Simulation summary

MACE-MPA-0+D3(BJ) (machine-learned potential) predicts that CdI2-type VI₂ (uniaxially strained by +1.5% along [11̄00]) has a strain energy per atom of 1.323 meV atom⁻¹ and a uniaxial stress (+ tensile, − compressive) of 0.876 GPa.
MS0 gives Mg2Pb2Se3Te (Cm) an effective mass of electrons of 0.30 m0.